Computed values

Within hybrid DFT (HSE06), rhombohedral Y2Fe17N3 is found to have a largest spin moment on one atom of 3.234 μB.

Within DFT (r2SCAN), NbPt7 (No. 12) is found to have a lattice constant a of 8.900 Å, a lattice constant b of 3.916 Å and a lattice constant c of 7.957 Å.

The (110) surface of PtAg2Cu3 (Pmmm) (6.6 Å film) was studied in DFT (PBEsol), where its work function equals 4.94 eV.

VTi3C3N (No. 160) was studied in DFT (r2SCAN), where its lattice constant a equals 3.013 Å and its lattice constant c equals 29.43 Å.

Within DFT-LDA, Sc2RuBi (110) (No. 123) (9.2 Å thick film) (remark: doubtful: it includes the strain energy of another functional's geometry) is found to have a surface energy of 1.41 J/m².

WRh3 (100) (No. 139) (9.5 Å thick film) was studied in SOGGA, where its work function equals 4.89 eV.

Within DFT (r2SCAN), half-Heusler ZrNiGe is found to have a formation energy of -0.86 eV per atom.

O-site H (3-fold site) in sodalite-type Ca4Al6O13 (1 of 26 replaced) was studied in DFT (r2SCAN) (remark: doubtful), where its net spin moment of the cell equals 0.114 μB and its largest spin moment on one atom equals 0.001 μB.

A neutral Tc vacancy in Cs2TcCl4I2 (No. 139) (36-site supercell, all Δμ = 0 relative to the elemental phases) was studied in DFT (r2SCAN), where its formation energy equals 3.78 eV.

TiAl5 (010) (No. 12) (17.1 Å thick film) was studied in DFT (r2SCAN), where its mean distance to the nearest neighbour equals 2.734 Å, its distance between the film's outermost nuclei equals 15.26 Å and its shortest distance between two atoms equals 2.670 Å.

Y2AgSe (001) (No. 63) (6.2 Å thick film) was studied in DFT-LDA, where its density of states within about 0.2 eV of the Fermi level equals 0.846 states/eV per atom.

HfVSnS6 (Cm) was studied in DFT-LDA, where its calculated band gap equals 0.00 eV.

A (100) film of CaZn2AlSi (~12 Å slab cut parallel to {100} of the tetragonal parent structure, with Li occupying the outermost Ca sites) was studied in DFT (r2SCAN), where its density of states within about 0.2 eV of the Fermi level equals 0.231 states/eV per atom.

The (100) surface of TlFeSe2 (C2/m) (5.1 Å film) was studied in DFT (PBEsol), where its magnetic moment equals 0.19 μB per atom.

The (100) surface of AgCl (P42/mnm) (10.6 Å film) was studied in DFT-LDA, where its surface energy equals 0.02 J/m².

Within SG4, Si substituting for Ga (3-fold site) in Ba4SrInGa5 (P-6m2) (1 in 20) is found to have a density of states within about 0.4 eV of the Fermi level of 0.594 states/eV per atom.